{"compound": "Co2WSi3", "space_group": "P-4m2", "method": "MVS", "harmonic mean of the directional hole effective masses [m_e]": 0.445}
{"compound": "AuBC4N4", "space_group": "P-43m", "method": "OFR2", "remark": "doubtful", "harmonic mean of the directional hole effective masses [m_e]": 2.723}
{"compound": "I6NaRb2Tl", "space_group": "R-3", "method": "DFT-r2SCAN", "remark": "doubtful", "harmonic mean of the directional hole effective masses [m_e]": 1.368}
{"compound": "Cs3LaS6Sc2", "space_group": "Cm", "method": "vdW-DF3-opt1", "remark": "doubtful", "harmonic mean of the directional hole effective masses [m_e]": 0.714}
{"compound": "ordered Sc0.5In0.5N", "space_group": "Pmmn", "method": "TASK", "harmonic mean of the directional hole effective masses [m_e]": 0.578}
{"compound": "As2Cd2Mg", "space_group": "P-3m1", "method": "TASK", "harmonic mean of the directional hole effective masses [m_e]": 0.372}
{"compound": "Li2SiSe3", "space_group": "Imm2", "method": "LAK", "harmonic mean of the directional hole effective masses [m_e]": 0.949}
{"compound": "Cd2HgSe6Zn3", "space_group": "P3m1", "method": "DFT-r2SCAN", "harmonic mean of the directional hole effective masses [m_e]": 0.281}
{"compound": "Mg2N3Ta", "space_group": "C2/c", "method": "mTASK", "harmonic mean of the directional hole effective masses [m_e]": 0.586}
{"compound": "AlSe3TeTlZn", "space_group": "P1", "method": "DFT-r2SCAN", "harmonic mean of the directional hole effective masses [m_e]": 0.238}
{"compound": "AlO6Sc3", "space_group": "R3", "method": "r2SCAN+rVV10", "remark": "doubtful", "harmonic mean of the directional hole effective masses [m_e]": 1.393}
{"compound": "Al2CdSeTe3", "space_group": "P1", "method": "DFT (LDA)", "harmonic mean of the directional hole effective masses [m_e]": 0.748}
{"compound": "F4La2SrTe2", "space_group": "I4/mmm", "method": "BLYP", "harmonic mean of the directional hole effective masses [m_e]": 0.543}
{"compound": "Cd2Na2SnTe4", "space_group": "C2/m", "method": "DFT-HSE06", "remark": "doubtful", "harmonic mean of the directional hole effective masses [m_e]": 0.462}
{"compound": "ordered Cd0.2Zn0.8S0.2Te0.8", "space_group": "I-4", "method": "HLE16", "harmonic mean of the directional hole effective masses [m_e]": 0.408}
{"compound": "Ca2CdO6W", "space_group": "R3", "method": "DFT-r2SCAN", "remark": "doubtful", "harmonic mean of the directional hole effective masses [m_e]": 2.133}
{"compound": "CaGa4P4S", "space_group": "R3m", "method": "DFT-PBEsol", "harmonic mean of the directional hole effective masses [m_e]": 0.288}
{"compound": "Al2Se2Te", "space_group": "I41md", "method": "OFR2", "remark": "doubtful", "harmonic mean of the directional hole effective masses [m_e]": 1.687}
{"compound": "CsS2Sb", "space_group": "R3m", "method": "DFT-PBEsol", "harmonic mean of the directional hole effective masses [m_e]": 1.383, "shear modulus (VRH average) [GPa]": 22.03, "Hill Young's modulus EH [GPa]": 56.19, "elastic tensor component C11 [GPa]": 67.60, "elastic tensor component C12 [GPa]": 25.78}
{"compound": "ordered Na1.5Li1.5H2At", "space_group": "C222", "method": "EV93", "harmonic mean of the directional hole effective masses [m_e]": 0.848}
{"compound": "ordered Cs0.5Na0.5ZnP", "space_group": "P4mm", "method": "DFT-PBEsol", "harmonic mean of the directional hole effective masses [m_e]": 0.444, "shear modulus (VRH average) [GPa]": 12.60, "Hill Young's modulus EH [GPa]": 32.43, "elastic tensor component C11 [GPa]": 84.21, "elastic tensor component C12 [GPa]": 9.84}
{"compound": "Ni3Si3Ti2Zr", "space_group": "P3m1", "method": "DFT (LDA)", "harmonic mean of the directional hole effective masses [m_e]": 1.150}
{"compound": "IrKSe2", "space_group": "P-3m1", "method": "DFT-PBEsol", "harmonic mean of the directional hole effective masses [m_e]": 0.896, "shear modulus (VRH average) [GPa]": 34.37, "Hill Young's modulus EH [GPa]": 87.23, "elastic tensor component C11 [GPa]": 134.8, "elastic tensor component C12 [GPa]": 47.22}
{"compound": "ordered SrSiAs0.5P1.5", "space_group": "C2", "method": "DFT-r2SCAN", "harmonic mean of the directional hole effective masses [m_e]": 0.395, "maximum zone-centre phonon frequency ω_max of the modelled cell [cm⁻¹]": 482.4, "SrSiAs2–SrSiP2 mixing energy (I-42d endmembers as reference) [meV per atom]": 1.623}